Simulation summary

Within HSE06, the (001) surface of FeCr2S4 (C2/m) (10.2 Å film) is found to have a mean density of states in a window of roughly ±0.2 eV centred on EF of 0.141 states/eV per atom, a spin polarization ratio near the Fermi energy of -37.20 % and a highest spin magnetic moment among all atomic sites of 3.351 μ_B.
Within optB86b-vdW, tetragonal Pu2Pt2In(100) surface (P4/mbm) (11.3 Å film) (remark: not the ground state) is found to have a calculated bandgap of 0.00 eV.